Simulation summary

HSE06 hybrid DFT run on Si-I, complex of a substitutional Se dopant and a substitutional N dopant (Se_{Si}–N_{Si}), charge 0, spin 1/2, about C3v symmetry, nucleus: Se with 3 Si at 2.42 to 2.43 Å, part of the defect, 2.42 Å from the atom with the most spin (remark: the cell is far too small for this state; sensitive to the k-mesh; the isotropic part lacks core polarization; in a test radical the isotropic part was over 25% off the all-electron value) finished: smallest-magnitude principal value of the ⁷⁷Se hyperfine tensor = 714 MHz, intermediate-magnitude principal value of the ⁷⁷Se hyperfine tensor = 714 MHz, largest-magnitude principal value of the ⁷⁷Se hyperfine tensor = 742 MHz